Computed values

* nickel indium telluride (NiIn2Te4) (I-4, No. 82), Te(In)^× center (site 1 of 2), 35-atom cell: r2SCAN meta-GGA mean density of states in a window of roughly ±0.4 eV centred on E_F 0.694 states/eV per atom
* tungsten molybdenum silicide (W3MoSi8) (P4/mmm, No. 123): r²SCAN+rVV10 mean density of states in a window of roughly ±0.4 eV centred on E_F 0.101 states/eV per atom
* Li2IrSi3 (P63/mmc), neutral N interstitial, 36-atom cell: AM05 mean density of states in a window of roughly ±0.4 eV centred on E_F 0.271 states/eV per atom
* Au2Ag (I4/mmm), Pt substituting for Ag, 1 in 9: r2SCAN meta-GGA (remark: doubtful) mean density of states in a window of roughly ±0.4 eV centred on E_F 0.238 states/eV per atom
* CoNiAl (I41md), Ge substituting for Al (next to 2 Al, 6 Co and 4 Ni), 25% Ge: optB88-vdW mean density of states in a window of roughly ±0.4 eV centred on E_F 1.162 states/eV per atom, spin polarization near E_F -38.16 %, cell spin magnetic moment 3.723 μB, maximum local spin moment 1.012 μB
* intermetallic Au12AgZn3 (P4/mmm, No. 123), Au(i)^× center, 32-atom cell: HSE06 hybrid DFT (remark: doubtful) mean density of states in a window of roughly ±0.4 eV centred on E_F 0.216 states/eV per atom
* yttrium aluminum sulfide (Y4AlS3) (Cmmm, No. 65), In(Al) center, 1 in 4: DFT (PBEsol) mean density of states in a window of roughly ±0.4 eV centred on E_F 0.391 states/eV per atom
* Ba2NiSbO6 (Fm-3m, No. 225), Si(Sb) center, 1 in 4: DFT (PBEsol) mean density of states in a window of roughly ±0.4 eV centred on E_F 0.579 states/eV per atom